First-principles data

Compound & Space group & Case & Functional & Work function φ [eV] \\
\hline
CaRh2Si2 & I4/mmm, tetragonal & (103) slab, terminated by Rh over Si & r2SCAN & 4.0 \\
ZrGa2 & Cmmm, orthorhombic & (110) slab, terminated by Ga over Zr & r2SCAN & 4.3 \\
YIr3 & R-3m & (10-11) surface, ending in Y over Ir & r2SCAN & 3.1 \\
Sc8RhPd2 & C2/m, monoclinic & (010) slab, terminated by Sc8RhPd2 over Sc8RhPd2 & r2SCAN & 3.5 \\